DFT results

Q: What does ωB97M-V/SMD//B3LYP-D4 give for the second transition state in the aqueous oxidation of the Ge-H bond of GeH(GeH3)(OH)-H (a cluster model of germanium) by H2O2 (3 further explicit waters, etchant at 1 mol/L, multistep oxidation; at this point: H-O forms, Ge-H breaks and O-O breaks)?
A: The Ge-H Wiberg bond order (bond to the leaving group) is 0.69, the intrinsic atomic orbital charge on the central Ge is 0.78 e and the intrinsic atomic orbital charge on the leaving H is -0.06 e.